First-principles data

Calculations on the step along [01-1] (that of faces tilted towards (111)) on the (211) surface of tungsten (W) in No. 229 (non-reconstructed (322) vicinal slab, 1 ML step height, 9.1 Å terrace width) with LDA on rescaled PBEsol geometries (remark: such dipoles came out smaller than the few measured ones) yield a step-induced dipole moment μ per edge repeat (μ > 0 lowers the work function) of 0.167 D. With LDA on rescaled PBEsol geometries, we obtain for the step along [-12-10] (that of faces tilted towards (0001)) on the (10-11) surface of cobalt (Co) in No. 194 (monolayer-high step on the unreconstructed (20-23) vicinal surface, 10.0 Å wide terraces with closely spaced top two planes, PBEsol minimum-energy edge termination with 7-fold coordinated Co as its least coordinated atom) (remark: such dipoles came out smaller than the few measured ones) a step-induced dipole moment μ per edge repeat (μ > 0 lowers the work function) of 0.128 D.